Calculated properties

Within PBE, cubic NaFe4Sb12 (Im-3) ((001) in-plane biaxial strain of +1.5%) is found to have a V/N of 23.5 Å³/atom.
cubic Na2O (Fm-3m) (under uniaxial strain of +2.4% in the [111] direction, other dimensions fixed) was studied in PBE (remark: without LO-TO splitting), where its highest optical phonon frequency at Γ equals 264 1/cm.
InAlO3 (R32) (+2.25% uniaxial strain along [0001]) was studied in optB88-vdW, where its V/N equals 11.1 Å³/atom.
Within PBE, Co3NiSi4 (R3) (+1.5% biaxial strain in the (0001) plane) is found to have a perpendicular strain ε⊥ along the (0001) normal of -1.075 %.
ScPdSb (F-43m) (on the lattice of ScNiSb) was studied in HSE06, where its theoretical Eg equals 0.59 eV.
D022 NbAl3 (I4/mmm) (+3.6% strain applied along the [001] axis) was studied in r2SCAN, where its theoretical Eg equals 0.00 eV. Experimentally, unstrained NbAl3 (phase not stated) has a band gap of 0 eV (metallic, no gap).
Within PET-MAD-S 1.6 (machine-learned potential), trigonal Y3Sc2InN6 (P3m1) is found to have a frequency of the lowest Γ-point optical mode (negative values denote imaginary frequencies) of 77.84 1/cm.
Within GFN1-xTB (tight binding), monoclinic In4P3As (Cm) is found to have a compression modulus of 64 GPa.
orthorhombic Na6Cl5Br (Cmmm) ((010) in-plane biaxial strain of -1%) was studied in PBE, where its frequency of the lowest Γ-point optical mode (negative values denote imaginary frequencies) equals 61.03 1/cm, its mean electronic dielectric constant ε∞ equals 2.555 and its static refractive index n(0) averaged over directions equals 1.598.
Within LDA, rhombohedral Sc5N3P2 (R-3m) is found to have a density of electronic states g(E) within roughly 0.2 eV on either side of the Fermi level of 0.261 states/eV per atom.
Within PBE, B2 WMo (Pm-3m) (remark: doubtful) is found to have a mean Fermi velocity ⟨vF⟩ of 5.726 10⁵ m/s.
Within PBE+U, tetragonal TmEuHg2Sn (P4_2/mnm) is found to have a ΔEf of -0.43 eV/atom.
Within PBE, tetragonal NaLaZr2O6 (I-42m) is found to have a mass density of 5.299 g/cm³, an average nearest-neighbor distance of 2.195 Å, a unit-cell parameter a of 5.736 Å, a cell parameter along the c axis of 8.388 Å and a mean distance between the zirconium site and the 6 closest atoms of 2.102 Å.
tetragonal YTlNi2F8 (I422) was studied in PBE+U, where its highest spin magnetic moment among all atomic sites equals 1.840 μ_B.
tetragonal GeSc2Se2Te2 (I-4m2) ((001) in-plane biaxial strain of +1%) was studied in r2SCAN, where its V/N equals 26.7 Å³/atom.
Li7BiO6 (R3) (on the lattice of Li7NbO6) was studied in PET-OMAD-S (machine-learned potential), where its compression modulus equals 110 GPa.